{"compound": "LaSbO4", "space_group": "No. 14", "system": "wavelength: 213, thickness: 1200, diameter: 40, bias: 3, gap: HSE06, bands: semilocal", "method": "HSE06, with r2SCAN's spin-orbit correction", "calculated photodiode band gap [eV]": 4.17}
{"compound": "BiInSe3", "space_group": "No. 160", "method": "HSE06, with r2SCAN's spin-orbit correction", "calculated photodiode band gap [eV]": 0.70}
{"compound": "Bi3InS6", "space_group": "No. 160", "method": "HSE06, with r2SCAN's spin-orbit correction", "calculated photodiode band gap [eV]": 0.66}